homogeneous gas-phase silylation step Rh(CH2CHCH2)3 + SiH4 → Rh(CH2CHCH2)2(SiH3) + CH3CHCH2
functional: r2SCAN-D4//ωB97X-D3(BJ)
remark: not checked against measurements
H(products) − H(reactants) at 298 K: -41.7 kJ mol⁻¹

electron-impact dissociative attachment of CHFCl2 gas forming CHCl2 and F⁻
functional: B2GP-PLYP-D3(BJ)//ωB97X-D3(BJ)
remark: not checked against measurements
0 K thermochemical limit for the reaction: 1.17 eV

In4AsP3 [P-43m], O on P's site, an ordered alloy, with the pure elements as reservoirs
functional: rev-vdW-DF2 with HSE06 band edges
remark: not checked against measurements
formation energy ΔEf with the Fermi level at the center of the bandgap: -1.33 eV
preferred defect charge q with the electron chemical potential at mid-gap: 1 e

amorphous indium gallium oxide with an atomic In:Ga ratio of 1:5, Ga atom (bonded to 4 O; to 5 O without the defect; 2.34 Å from the defect) at an O vacancy holding two H (charge +2; as one H on metal and a hydroxyl; the missing O was bonded to 1 In and 3 Ga; nearest metals Ga at 1.9 Å, Ga at 2.2 Å, Ga at 2.3 Å, In at 2.5 Å and Ga at 3.6 Å)
functional: HSE06 on r2SCAN geometries
remark: such values missed their lab check; a learned potential made the glass; the sign means little, as η is near 1
quadrupole interaction constant C_Q of the ⁷¹Ga nucleus: 21.1 MHz

the reaction Al(CH3)3* + RuCl2(CO)3* → Al(CH3)3Cl* + RuCl(CO)3* on Al-terminated RuAl(100)
functional: harmonic transition-state theory on optB88-vdW//rev-vdW-DF2
remark: the same calculation in rev-vdW-DF2 missed its lab check on barriers; no saddle, as the path falls straight to the products
log₁₀(k1/s⁻¹), forward step, per site with θ = 1 for each adsorbed reactant, T = 200 °C: 13.0
log₁₀(k1/s⁻¹), forward step, per site with θ = 1 for each adsorbed reactant, T = 300 °C: 12.9
log₁₀(k1/s⁻¹), forward step, per site with θ = 1 for each adsorbed reactant, T = 400 °C: 12.7

perovskite-type SrTiO3 in which zirconium replaces 1 of the titanium atoms in 4 formula units, (001) film, +3% biaxial strain, space group P1, pseudocubic axes with a ≤ b, single domain, T = 0 K, constant strain
functional: DFT (LDA)
remark: the same calculation in r2SCAN+rVV10 missed its lab check; a very soft mode makes the permittivity uncertain normal to the film; for one orientation of the dopants; the cell is polar, so this may be a frozen ferroelectric's response; omits the quantum motion that keeps real SrTiO3 non-polar
minimum principal static relative permittivity: 43.6
second-largest eigenvalue of the total (electronic + ionic) dielectric tensor: 58.2
maximum static dielectric eigenvalue ε_max: 102

monoclinic (P21/c) HfO2 with Sn on 6.25% of the cation sites, clamped to the polar phase's (001) plane at +2% biaxial strain, in its own lowest orientation, one quasi-random Hf30Sn2O64 cell
functional: DFT (r2SCAN)
remark: not checked against measurements
smallest pseudocubic lattice constant: 5.125 angstrom
pseudocubic lattice parameter bpc, with apc ≤ bpc ≤ cpc: 5.128 angstrom
max(apc, bpc, cpc): 5.360 angstrom

single gas-phase pair of neutral As and I atoms, most stable electronic state found
functional: scalar-relativistic r2SCAN
energy of the HOMO with the atoms 1.3 Å apart: -3.77 eV
energy of the HOMO with the atoms 1.4 Å apart: -3.89 eV
energy of the HOMO with the atoms 1.5 Å apart: -4.02 eV
energy of the HOMO with the atoms 1.6 Å apart: -4.17 eV
energy of the HOMO with the atoms 1.8 Å apart: -4.51 eV
energy of the HOMO with the atoms 2 Å apart: -4.88 eV

Rh(C2H5)(PF3)2* → Rh(PF3)2* + C2H5* on Al/Rh-terminated RhAl(110)
functional: harmonic transition-state theory on rev-vdW-DF2
remark: this method missed its lab check on barriers
log10 of the forward rate constant in s⁻¹ at 200 °C: 9.6
log10 of the forward rate constant in s⁻¹ at 300 °C: 10.1
log10 of the forward rate constant in s⁻¹ at 400 °C: 10.5
base-10 logarithm of the per-site reverse rate constant in s⁻¹ at 300 °C and unit coverages: 5.9

Mo3Si [Pm-3n], off-stoichiometric, +0.2 at.% Si
functional: r2SCAN + transition-state theory with r2SCAN vibrations
remark: this method missed its lab check on diffusion in compounds; a lower path may exist
activation energy for net-transport (not tracer) diffusion of Mo at 300 °C: 2.96 eV
log10 of the mass-transport (non-tracer) diffusion coefficient of Mo in cm²/s at 100 °C: -42.8
log10 of the mass-transport (non-tracer) diffusion coefficient of Mo in cm²/s at 300 °C: -28.9
log10 of the mass-transport (non-tracer) diffusion coefficient of Mo in cm²/s at 400 °C: -25.0
pre-exponential factor of the net-transport (not tracer) diffusion coefficient of Mo: 0.002 cm²/s
activation volume describing the pressure dependence of the net-transport, non-tracer diffusivity of Mo: 0.57 atomic volumes

reaction Cu(OH)(g) → Cu(g) + OH(g)
functional: B2GP-PLYP-D3(BJ)//ωB97X-D3(BJ)
remark: not checked against measurements
energy required to break the bond at T = 0 K: 3.12 eV

F-terminated α-cristobalite SiO2(101) (4.9 F/nm²), adsorbed atomic O, 0.61 nm⁻² coverage
functional: r2SCAN on r2SCAN+rVV10 geometries
remark: a bond of the surface opens
change in the vacuum energy level from the adsorbate-free to the adsorbate-covered surface: 0.04 eV

Ag [Fm-3m], substitutional manganese
functional: DFT (r2SCAN)
relaxation volume V_rel calculated with a supercell of 216 lattice sites: -1.3 Å³
distance from the point-defect atom to the closest silver atom: 2.89 angstrom
Bader charge of the Mn defect atom: 0.82 e
on-site magnetic moment of the Mn point defect, component along the net moment of the supercell: 4.40 μ_B

clean molybdenum (110) surface, reaction MoO2Br2 → MoO2Br* + Br* at a full inhibitor layer of (dimethylamino)trimethylsilane (bound by SiMe3(NMe2) → SiC5H14N* + ½ H2; 2.0 per nm²), at a gas pressure of 10 Pa, in a 1.54 nm² simulation cell
functional: transition-state theory on rev-vdW-DF2//r2SCAN+rVV10
remark: not checked against measurements; its electronic state is in doubt; other bonds change too; the inhibitors move aside, over an unknown barrier; the product can fall back, so it assumes a further step that takes 1 s; with estimated vibrations
log10 of the net rate per site in s⁻¹ at 250 °C, for this reaction in the absence of competing ones: 0.7
log10 of the net rate per site in s⁻¹ at 400 °C, for this reaction in the absence of competing ones: 0.5
log10 of the net rate per site in s⁻¹ at 550 °C, for this reaction in the absence of competing ones: 0.4

clean ruthenium (0001) surface, reaction Ru(EtCp)2 → C14H17Ru* + H* (by C-H scission; Ru(EtCp)2 = bis(ethylcyclopentadienyl)ruthenium) at a full inhibitor layer of pentanenitrile (bound by BuCN → C5H8N* + ½ H2; 2.5 per nm²), at a gas pressure of 10 Pa, in a 1.57 nm² simulation cell
functional: transition-state theory on rev-vdW-DF2//r2SCAN+rVV10
remark: not checked against measurements; an unconfirmed saddle; with estimated vibrations
Arrhenius parameter Ea for the rate constant from the adsorbed state at 250 °C: 0.71 eV
log10 of the surface reaction rate constant relative to the adsorbed state, k in s⁻¹, T = 250 °C: 6.0
log10 kr (reverse reaction, kr in s⁻¹) at 250 °C: 10.3
base-10 logarithm of the reactive sticking coefficient, 250 °C: -5.9

polar orthorhombic (Pca21) ZrO2 with La on 6.25% of the cation sites and compensating vacancies on 1.56% of the O sites, (001) film at -1% biaxial strain, one quasi-random Zr30La2O63 cell, single domain, axis 1 the long one and 3 along the polarization as counted from fluorite
functional: DFT (LDA)
remark: not checked against measurements
stiffness coefficient C44: 82 GPa
stiffness coefficient C55: 84 GPa
stiffness coefficient C66: 118 GPa